Simulation summary

GGA-PBEsol gives monoclinic As1 Bi1 Rh2 S2 (P2<sub>1</sub>) a bulk modulus K of 142 GPa.

LDA predicts that gamma-MoC (P-6m2) has a bulk modulus K of 393 GPa.

PET-MAD-S 1.6 (machine-learned potential) gives rhombohedral Bi1 Sc2 Se1 (R3m) a bulk modulus K of 68 GPa.

In the lab, C1 O2 (I, Pa-3) shows a bulk modulus of 6 GPa (high-pressure phase, zero-pressure value). rVV10 predicts that orthorhombic C1 O2 (Cmce) has a bulk modulus K of 10 GPa.

r²SCAN predicts that SrGa2As2 (P63/mmc) has a bulk modulus K of 58 GPa.

r²SCAN gives tetragonal Al2 B2 Ni1 (P4/mbm) a bulk modulus K of 194 GPa.

PET-OMat-S (machine-learned potential) predicts that monoclinic Ga4 Mg3 Pt2 (C2/m) has a bulk modulus K of 83 GPa.

PET-OMat-S (machine-learned potential) predicts that tetragonal Cu1 Li8 (I4/mmm) has a bulk modulus K of 18 GPa.

PET-OMat-S (machine-learned potential) gives Mo3Si2 (P4/mbm) a bulk modulus K of 215 GPa.

MACE-MPA-0 (machine-learned potential) gives tetragonal Hf1 O4 Sn2 (P4<sub>2</sub>/mbc) a bulk modulus K of 55 GPa.

rVV10 gives trigonal Pb2 S8 Ti1 V1 (P-3m1) a bulk modulus K of 39 GPa.

GGA-PBEsol gives cubic Ag7 In1 (Fm-3m) a bulk modulus K of 113 GPa.